Simulation summary

At the r²SCAN+rVV10 level, the reaction Si2H6(g) → SiH3* + SiH3* (dissociative adsorption; SiH3 goes to the Ga atom and SiH3 to the As atom) at two top atoms that face each other across a trough (bare Ga and bare As) on clean GaAs(110) surface (1.35 nm² slab cell) shows a d(Si-Ga) of the new bond, product of 2.42 angstrom and a d(Si-As) of the new bond, product of 2.34 angstrom.